Computed values

Calculations on the (101) surface of VAuAl (P4/nmm) (ending in Al over V) with DFT (r2SCAN) yield a magnetic moment within the atomic spheres of the uppermost V atoms of 2.01 Bohr magnetons.

With hybrid DFT (HSE06), we obtain for a Se monovacancy in La3ZnGaSe7 (P63) (Wyckoff position 6c at (0.09, 0.57, 0.73)) (remark: further charges may be stable) a (0/2+) thermodynamic transition level above the valence band edge of 1.07 eV and a (0/2+) thermodynamic transition level below the conduction band edge of 1.38 eV.

Calculations on a random alloy of AgAlSSe (I-42d) with hybrid DFT (HSE06) yield a calculated band gap with SOC of 2.58 eV and a calculated band-gap bowing of 0.54 eV.

Calculations on the (100) surface of V5Ge3 (I4/mcm) (ending in V over Ge) with DFT (r2SCAN) yield a magnetic moment within the atomic spheres of the uppermost V atoms of 1.57 Bohr magnetons.

With r2SCAN with HSE06 band edges, we obtain for Zr substituting for Y in YBi(PO4)2 (I-4m2) (optimal growth conditions for forming the defect) a defect formation energy E^f for a mid-gap Fermi level of 0.75 eV.

Calculations on a Pt self-interstitial in Na2PtSe2 (Cmc21) (optimal growth conditions for forming the defect) with r2SCAN with HSE06 band edges (remark: further charges may be stable) yield an E_form at the VBM (q = +2) of 0.82 eV, an E_form at the VBM (q = +1) of 0.90 eV and an E_form at the VBM (q = 0) of 1.48 eV.

With hybrid DFT (HSE06), we obtain for the (001) surface of CuRhSnS4 (Imma) (ending in 2 S over 2 Sn, from the bulk band edges) a valence band maximum below the vacuum level of 5.91 eV.

Calculations on the (111) YbPo surface (Fm-3m) (top layer half a layer of Po, then Yb) with r2SCAN+rVV10 yield an electron work function of 4.33 eV.

With DFT (r2SCAN), we obtain for O vacancy diffusion in wurtzite beryllium oxide (2+ charge state) (remark: not checked against measurements) a 2NN hop barrier (d = 2.69 Å) of 2.49 eV.

With DFT (r2SCAN), we obtain for the (0001) NaLi3BaB6O12 surface (R-3) (top layer Ba, then 3 O) a vertical relaxation of surface barium (negative towards the centre of the slab) of -0.49 angstrom.

With hybrid DFT (HSE06), we obtain for the (110) HfTi2Pd4Sb4 surface (I-42m) (top layer HfPd2Sb2, then Pd, from the bulk band edges) a valence band maximum below the vacuum level of 4.89 eV.

Calculations on the (101) SmZn2Al2 surface (I4/mmm) (top layer half a layer of Sm, then Al) with DFT (r2SCAN) yield a half the trace of the surface stress tensor (tensile positive) of 0.8 N/m.

Calculations on the (10-2) silver zinc phosphate surface (P21/c) (top layer O, then ZnO, from the bulk band edges) with DFT (r2SCAN) yield a valence band maximum below the vacuum level of 6.65 eV.

Calculations on vanadium substituting for Mg in MgZnSeS (P3m1) with r2SCAN with HSE06 band edges yield a FWHM at 300 K of the luminescence from hole capture by a centre of charge 0 of 0.41 eV.

With hybrid DFT (HSE06), we obtain for Cu vacancy in Cu2CdGeSeS3 (Cm) a (-/0) thermodynamic transition level above the valence band edge of 0.07 eV and a (-/0) thermodynamic transition level below the conduction band edge of 1.34 eV.

Calculations on tin monoxide (Pca21) with r2SCAN+rVV10 yield an electron affinity of the monolayer of 2.62 eV, a monolayer thickness t (top to bottom atomic plane) of 2.58 angstrom, a repeat distance per layer in the bulk of 5.62 angstrom and a minimum interlayer atom–atom distance of 3.90 angstrom.